Task: estimate the rev-vdW-DF2 result for the reaction RuO(PhEt)* → Ru(PhEt)* + O* on Ru(10-11) (PhEt: ethylbenzene).
Answer: Ru-O distance in the transition state (breaking bond) 2.40 Å, magnitude of the transition state's imaginary frequency (rigid slab) 207 cm-1, net Bader charge on the adsorbate in the transition state -0.97 e and zero-point correction to the forward barrier 0.04 eV